{"compound": "InGaZnO4", "space_group": "P2/m", "system": "Li on Zn's site next to a vacancy of Ga, an ordered alloy", "method": "DFT-HSE06", "remark": "Li_Zn–v_Ga(-4) can rearrange into a lower defect; Li_Zn–v_Ga(-4) may not be converged; Li_Zn–v_Ga can rearrange into a lower defect", "net spin moment (charge -4) [μB]": 0}
{"compound": "alpha-quartz SiO2", "space_group": "P3221", "system": "N-for-O substitution complexed with a S-for-O substitution (N_O–S_O)", "method": "DFT-HSE06", "remark": "the host may rearrange around N_O–S_O(+2)", "net spin moment (charge +2) [μB]": 1}
{"compound": "zincblende GaAs", "system": "Ga on the As site complexed with an In-for-Ga substitution (Ga_As–In_Ga)", "method": "DFT-HSE06", "net spin moment (charge -1) [μB]": 1, "net spin moment (charge -2) [μB]": 0}
{"compound": "wurtzite GaN", "space_group": "P63mc", "system": "Li on Ga's site next to P on N's site", "method": "DFT-HSE06", "remark": "Li_Ga–P_N(+2) can rearrange into a lower defect; Li_Ga–P_N can rearrange into a lower defect", "net spin moment (charge +2) [μB]": 0}
{"compound": "MgO", "space_group": "Fm-3m", "system": "Na on Mg's site next to a vacancy of O", "method": "DFT-HSE06", "net spin moment (charge +1) [μB]": 0, "net spin moment (charge 0) [μB]": 1, "net spin moment (charge -1) [μB]": 0}
{"compound": "cubic ZnSe", "system": "N-for-Se substitution complexed with a Zn vacancy (N_Se–V_Zn)", "method": "DFT-HSE06", "remark": "N_Se–v_Zn can rearrange into a lower defect", "net spin moment (charge -2) [μB]": 1, "net spin moment (charge -3) [μB]": 0}
{"compound": "monoclinic HfO2", "space_group": "P21/c", "system": "Sn-for-Hf substitution complexed with a Zr-for-Hf substitution (Sn_Hf–Zr_Hf)", "method": "DFT-HSE06", "net spin moment (charge 0) [μB]": 0, "net spin moment (charge -2) [μB]": 0}
{"compound": "4H-SiC", "system": "Al-for-Si substitution complexed with interstitial H (Al_Si–H_i)", "method": "DFT-HSE06", "net spin moment (charge 0) [μB]": 0, "net spin moment (charge -2) [μB]": 0}
{"compound": "diamond cubic Si", "system": "Bi at a substitutional site complexed with Se at a substitutional site (Bi_Si–Se_Si)", "method": "DFT-HSE06", "net spin moment (charge +1) [μB]": 0, "net spin moment (charge 0) [μB]": 1}
{"compound": "hafnon (HfSiO4)", "system": "N-for-O substitution complexed with Si on the Hf site (N_O–Si_Hf)", "method": "DFT-HSE06", "remark": "N_O–Si_Hf(+4) may not be converged", "net spin moment (charge +4) [μB]": 1}
{"compound": "diamond-cubic Ge", "space_group": "Fd-3m", "system": "Si at a substitutional site (Si_Ge)", "method": "DFT-HSE06", "net spin moment (charge 0) [μB]": 0}
{"compound": "cubic Sc2O3", "system": "N-for-O substitution complexed with a N-for-O substitution (N_O–N_O)", "method": "DFT-HSE06", "net spin moment (charge +3) [μB]": 1, "net spin moment (charge +2) [μB]": 2, "net spin moment (charge +1) [μB]": 1, "net spin moment (charge -2) [μB]": 0}
{"compound": "ordered Hf0.5Zr0.5O2", "space_group": "Pc", "system": "La-for-Hf substitution complexed with a La-for-Hf substitution (La_Hf–La_Hf), chemically ordered alloy", "method": "DFT-HSE06", "remark": "La_Hf–La_Hf(-2) can rearrange into a lower defect; La_Hf–La_Hf can rearrange into a lower defect", "net spin moment (charge -2) [μB]": 0}
{"compound": "beta-Ga2O3", "space_group": "C2/m", "system": "Hf-for-Ga substitution complexed with a Li-for-Ga substitution (Hf_Ga–Li_Ga)", "method": "DFT-HSE06", "remark": "another spin is within 0.1 eV", "net spin moment (charge +2) [μB]": 3}
{"compound": "w-AlN", "system": "C-for-N substitution complexed with a S-for-N substitution (C_N–S_N)", "method": "DFT-HSE06", "net spin moment (charge +2) [μB]": 0, "net spin moment (charge +1) [μB]": 1, "net spin moment (charge 0) [μB]": 0}
{"compound": "hexagonal La2O3", "system": "Hf-for-La substitution complexed with a Si-for-La substitution (Hf_La–Si_La)", "method": "DFT-HSE06", "remark": "Hf_La–Si_La(-2) has rearranged away from the named sites; the host may rearrange around Hf_La–Si_La(-2)", "net spin moment (charge -2) [μB]": 2}
{"compound": "beta-Si3N4", "space_group": "P63/m", "system": "Ti on Si's site next to a vacancy of N", "method": "DFT-HSE06", "net spin moment (charge +3) [μB]": 0, "net spin moment (charge +1) [μB]": 0, "net spin moment (charge 0) [μB]": 1, "net spin moment (charge -1) [μB]": 0, "net spin moment (charge -2) [μB]": 1}
{"compound": "zincblende BN", "system": "Be-for-B substitution complexed with a Be-for-B substitution (Be_B–Be_B)", "method": "DFT-HSE06", "net spin moment (charge -1) [μB]": 1, "net spin moment (charge -2) [μB]": 0}
{"compound": "alpha-Al2O3", "space_group": "R-3c", "system": "C on O's site next to N on O's site", "method": "DFT-HSE06", "remark": "the host may rearrange around C_O–N_O(+3)", "net spin moment (charge +3) [μB]": 0}
{"compound": "rutile GeO2", "system": "Ga-for-Ge substitution complexed with a N-for-O substitution (Ga_Ge–N_O)", "method": "DFT-HSE06", "remark": "Ga_Ge–N_O(+3) has rearranged away from the named sites", "net spin moment (charge +3) [μB]": 1}
{"compound": "monoclinic ZrO2", "space_group": "P21/c", "system": "F on O's site next to La on Zr's site", "method": "DFT-HSE06", "net spin moment (charge +1) [μB]": 1, "net spin moment (charge 0) [μB]": 0}
{"compound": "anatase (TiO2)", "system": "F-for-O substitution (F_O)", "method": "DFT-HSE06", "net spin moment (charge +1) [μB]": 0}
{"compound": "sinoite (Si2N2O)", "system": "O on the N site complexed with O on the N site (O_N–O_N)", "method": "DFT-HSE06", "remark": "the host may rearrange around O_N–O_N(-1)", "net spin moment (charge -1) [μB]": 1}
{"compound": "zincblende InP", "system": "Se-for-P substitution complexed with a Si-for-In substitution (Se_P–Si_In)", "method": "DFT-HSE06", "net spin moment (charge +2) [μB]": 0}